Calculations on a neutral gallium-on-aluminum antisite (site 4 of 4) in GaAl4P5 (Cm, no. 8) (30-atom supercell) with PBEsol yield a mean outward shift of the defect site's first shell of neighbours of -0.005 Å and a largest shift of a host atom of 0.005 Å.
With PBE, we obtain for ScBiSb2Se3Te3 (Pm) a hole mass (harmonic mean over directions) of 0.629 m_e and an energy of mixing from Bi2Sb2Se3Te3 and Sc2Sb2Se3Te3 in the Pm structure of 2.136 meV/atom.
With PBE, we obtain for a neutral silicon-on-tungsten antisite in TaW2Si6 (Fmmm, no. 69) (27-atom supercell) a mean outward shift of the defect site's first shell of neighbours of 0.046 Å and a largest shift of a host atom of 0.224 Å.
Calculations on the SnPb3Se2Te2(100) surface (C2/m, no. 12) (d_slab = 7.2 Å) with vdW-DF-C09 yield an electron affinity of 3.85 eV.
With PBEsol, we obtain for a neutral aluminum-on-scandium antisite (site 1 of 2) in Sc3Al2N5 (C2/m, no. 12) (30-atom supercell) a computed widest gap near the Fermi level of 0.737 eV and a computed gap between filled and empty levels of 0.737 eV.
With LDA, we obtain for Sc3Al2InN6 (Cm, no. 8) a hole mass (harmonic mean over directions) of 0.362 m_e.
Calculations on neutral interstitial tellurium in CdHg3Te4 (Pmm2, no. 25) (pure-element reservoirs, 32-atom supercell) with r²SCAN+rVV10+SOC (remark: doubtful: it includes the strain energy of another functional's geometry) yield a formation energy of 1.34 eV.
With PBE, we obtain for germanium replacing gallium in In3GaBr3 (Pm-3m, no. 221) (substitution level 1/4) a substitution energy of -0.06 eV.
Calculations on the neutral ruthenium vacancy in Ru2CoAl3 (Cmmm, no. 65) (pure-element reservoirs, 24-atom supercell) with MACE-MPA-0 (machine-learned potential) yield a formation energy of 1.59 eV.
Calculations on the Sc2Ni2Sn(100) surface (P4/mbm, no. 127) (d_slab = 10.7 Å) with r²SCAN yield a density of states within about 0.2 eV of the Fermi level of 0.516 states/eV per atom.
With PBE, we obtain for CdTe a longitudinal speed of sound in a polycrystal of 3.110 km/s, a transverse speed of sound in a polycrystal of 1.557 km/s and an elastic Debye temperature of 157.1 K. When CdTe (F-43m) is measured, the longitudinal speed of sound is 3.08 km/s, the transverse speed of sound is 1.7 km/s (zincblende, 300 K) and the Debye temperature is 163 K (zinc blende, from elastic constants).
With PBEsol, we obtain for HfNbTi2O8 (Cmm2, no. 35) a lattice constant a of 6.623 Å, a lattice constant b of 6.696 Å, a lattice constant c of 6.082 Å, a density of 6.096 g/cm³, a mean distance to the nearest neighbour of 1.977 Å and a mean distance from Nb to its 6 nearest neighbours of 2.002 Å.
Calculations on a neutral Cs vacancy in CsCd4As3 (R-3m) (32-atom cell, from the pure elements) with PBEsol yield a formation energy of 2.08 eV.
Calculations on LiZnPTe4 (I-4, no. 82) with rev-vdW-DF2 yield a volume of 31.4 Å³ per atom.
With GLLB-SC, we obtain for Ga4TeSe3 (P2/m, no. 10) a hole mass (harmonic mean over directions) of 0.301 m_e.
With revPBE, we obtain for a neutral molybdenum-on-tungsten antisite (site 1 of 2) in TaW2MoN4 (P3m1, no. 156) (pure-element reservoirs, 32-atom supercell) (remark: doubtful: it includes the strain energy of another functional's geometry) a formation energy of -0.28 eV.